Formula, Symmetry, Functional, Elastic constant C33 [GPa], Elastic constant C44 [GPa], Poisson's ratio (Hill average), Longitudinal speed of sound in a polycrystal [km/s], Transverse speed of sound in a polycrystal [km/s], Elastic Debye temperature [K]
Ti₂CO, I4₁/amd, PBEsol, 429.6, 139.8, 0.221, 9.418, 5.638, 869.9